Calculated properties

Calculations on C$_{4}$HN$_{5}$ (P2$_{1}$/c) with r2SCAN+D4 yield a wavenumber of the lowest optical phonon at the Γ point of 45 cm^-1 and a frequency of the highest optical mode at the Γ point (LO–TO splitting included) of 3446 cm^-1.

Calculations on Tc$_{3}$P (technetium phosphide) (I$\bar{4}$2m) with r²SCAN yield a wavenumber of the lowest optical phonon at the Γ point of 31 cm^-1 and a highest zone-centre vibrational wavenumber excluding the longitudinal-optical (LO) shift of 450 cm^-1.